According to HSE06@PBE, GeSi5 in C2/m has a computed E_gap of 1.1 eV. At the DFT-PBE level, Al3Ta3N8 in Pm (on the lattice of Al3V3N8) shows a computed E_gap of 1.4 eV. According to DFT-PBEsol, AgZn2OH3 in P4/mmm has a computed E_gap of 0.0 eV. At the HSE06@PBE level, In5GaP6 in P3m1 (-1.5% uniaxial strain along [0001]) shows a computed E_gap of 1.1 eV. At the HSE06@PBE level, In4Ga2P3As3 in Cm (-1.5% uniaxial strain along [001]) shows a computed E_gap of 1.0 eV. According to hybrid DFT (HSE06), YAlSi2O7 in C2/m (on the lattice of YScSi2O7) has a computed E_gap of 5.6 eV. According to HSE06+D3(BJ), GaAl3S6 in R3 (+1.6% biaxial strain in the (0001) plane) has a computed E_gap of 2.8 eV. At the DFT-PBE level, 4H-SiC (-2.4% uniaxial strain along [0001], other dimensions held) shows a computed E_gap of 2.1 eV. Measurements on unstrained SiC (4H, P63mc) find a band gap of 3.23 eV (300 K). According to GLLB-SC, B-Ta2O5 in C2/c (-1.2% biaxial strain in the (001) plane) has a computed E_gap of 5.7 eV. Experimentally, unstrained Ta2O5 (phase not stated) has a band gap of 4.2 eV (300 K). According to DFT-PBEsol, Al7N2P3As2 in Imm2 has a computed E_gap of 0.3 eV. At the DFT-PBEsol level, β-brass (CuZn) (-2.4% biaxial strain in the (110) plane) shows a computed E_gap of 0.0 eV. Measurements on unstrained CuZn (Pm-3m) find a band gap of 0 eV (metallic, no gap). At the DFT (LDA) level, InAlPAs in Pmm2 (+5.4% shear strain between [100] and [010]) shows a computed E_gap of 0.7 eV. At the GW (G0W0@PBE) level, Al2PSb in P-4m2 shows a computed E_gap of 1.3 eV. According to GW (G0W0@PBEsol), half-Heusler ZrCoBi has a computed E_gap of 1.2 eV. According to GW (G0W0@PBE), BTiN2Cl in I-4m2 has a computed E_gap of 2.4 eV. At the DFT (LDA) level, CaF2-type CoSi2 (+0.8% biaxial strain in the (110) plane) shows a computed E_gap of 0.0 eV. According to DFT-PBEsol, CrNbS4 in Cmmm (-1.5% biaxial strain in the (001) plane) has a computed E_gap of 0.0 eV. According to DFT-PBE, TiAl2 in Cmmm (+2.4% uniaxial strain along [100], other dimensions held) has a computed E_gap of 0.0 eV. According to DFT-PBE, NiCuZn2 in Pmmm (+2.4% biaxial strain in the (010) plane, other dimensions held) has a computed E_gap of 0.0 eV. At the optB86b-vdW level, Fe3SnC in Pm-3m shows a computed E_gap of 0.0 eV. According to DFT-PBE, Mn2Sb in P4/nmm (+2.25% shear strain between [001] and [110]) (remark: not the ground state) has a computed E_gap of 0.0 eV. According to DFT-PBE, Ni2CuSn in Ama2 (+0.5% biaxial strain in the (001) plane) has a computed E_gap of 0.0 eV. At the revTPSS level, PdNi in R-3m (+1.5% biaxial strain in the (0001) plane, other dimensions held) shows a computed E_gap of 0.0 eV. According to HSE06@PBE, a sheet of SnGeSeTe (-0.8% uniaxial strain in its plane, at right angles to a shortest lattice vector) (remark: doubtful: the step to a band edge, which was taken from another method's bands, may not hold here) has a computed E_gap of 0.9 eV.